First-principles data

crystal & symmetry & functional & remark & total magnetic moment per atom [μB per atom] \\
\hline
Ba2ScRuO6 & Fm-3m & GGA-PBEsol & not the ground state & 0.28 \\